Computed values

With r²SCAN, we obtain for ZrHf<sub>2</sub>Se<sub>5</sub>S (Cm, #8) a ρ of 6.390 g/cm^3, a mean nearest-neighbor separation of 2.620 angstrom, a lattice parameter along the a axis of 19.49 angstrom, a lattice constant b of 3.794 angstrom, a c-axis lattice parameter of 6.153 angstrom and a conventional unit cell angle β of 91.59 degrees. With PBEsol, we obtain for BeCdGeS3O (P1) (+2% biaxial strain in the (010) plane) an energy relative to the unstrained structure of 4.771 meV atom⁻¹ and a mean in-plane stress (negative in compression) of 2.044 GPa. Calculations on tristrontium dibismuthide (Sr<sub>3</sub>Bi<sub>2</sub>) (P-3m1, #164) with PBEsol yield a volume of 39 Å3/atom. Calculations on Lu<sub>6</sub>TeS<sub>12</sub> (R-3, #148) with HSE06 yield an E<sub>f</sub> of -1.7 eV atom⁻¹.